First-principles data

Formula  Symmetry  Functional  Remark  Average volume per atom [A^3/atom]
Na2NiBr5  I4mm  DFT-r2SCAN  doubtful: it relaxed to a cell whose proportions differ from the given one's by over 8%  30.9
hexagonal NbNi5  P-62m  DFT-r2SCAN  -  11.5